When F6MnSrZn (space group #149) is calculated with r2SCAN+U and HSE06, the electronic contribution to the dielectric constant is 2.10, the ε_ion is 5.41, the refractive index n is 1.45, the double refraction is 0.025, the sub-bandgap reflectance is 0.034 and the high-frequency polarizability α∞ is 8.50 Å³ per formula unit.